Calculations on Ac2SeTeH2 (P-3m1) with DFT-r2SCAN yield a bulk modulus B_0 of 63 GPa.

With PET-MAD-S 1.6 (machine-learned potential), we obtain for RhRuZrMg (P-43m) a ΔH_f of -0.62 eV/atom.

Calculations on ε-Bi2O3 (Pccn) (-3.6% biaxial strain in the (001) plane, other dimensions held) with DFT-HSE06 yield a theoretical minimum direct energy gap of 2.948 eV. Experiment gives unstrained Bi2O3 (β, tetragonal, P-421c) a band gap of 2.58 eV.

Calculations on Al2Sc3Y3N8 (R3m) (-1.5% [1-100] uniaxial strain) with HISS yield a mean atomic volume of 11.5 Å³/atom.

Calculations on Li2MgSiSe4 (I-42m) with DFT-r2SCAN yield a mean atomic volume of 23.3 Å³/atom.

Calculations on HgSn2Pb3S6 (C2/m) with DFT-HSE06 yield a mean atomic volume of 25.5 Å³/atom.

With PET-OMat-S (machine-learned potential), we obtain for In3Cu4Pd (P3m1) a C44 of 13.18 GPa, an isotropic Poisson ratio (VRH) of 0.404, a v_L (polycrystal) of 3.410 km s⁻¹, an isotropic aggregate V_S of 1.370 km s⁻¹ and a Debye temperature derived from elastic moduli of 178.6 K.

With MACE-MPA-0 (machine-learned potential), we obtain for RuCuAl2 (Imm2) (remark: without LO-TO splitting) a highest phonon wavenumber at q = 0 (without LO–TO splitting) of 317 cm⁻¹.

With HSE06+D3, we obtain for C2H6Cd (P21/c) (0.5 GPa) a theoretical minimum direct energy gap of 4.972 eV.

Calculations on ScOF (Pmmn) with TPSS yield a hole conductivity effective mass (directional harmonic mean) of 1.320 m_e.

With DFT-r2SCAN, we obtain for SrCd2Au2Al2 (R-3m) a D_calc of 8.045 g/cm^3, a mean nearest-neighbour (NN) spacing of 2.788 Å, a unit cell dimension a of 4.435 Å, a lattice parameter c of 27.64 Å and a ⟨d_NN⟩ (Cd site, 10-fold coordination) of 2.977 Å.

With SOGGA11, we obtain for Hg6ZnCd5Se4Te8 (Fmm2) (+3.6% shear strain between [100] and [010]) an E_strained − E_unstrained of 1.297 meV atom⁻¹ and a shear component of the stress tensor of 0.324 GPa.

With SOGGA11, we obtain for Ga4P3Bi (I-42m) a mean atomic volume of 22.7 Å³/atom.

Calculations on MgPrPO (R-3m) with DFT-PBEsol yield a ΔH_f of -1.99 eV/atom.

Calculations on WCo3Si5 (I-4m2) (-0.8% biaxial strain in the (001) plane) with HISS+SOC yield an electronic density of states near the Fermi level (within about 0.2 eV) of 0.164 states/eV per atom.

With DFT-PBEsol, we obtain for BiZnP (P3m1) a ΔH_f of 0.08 eV/atom.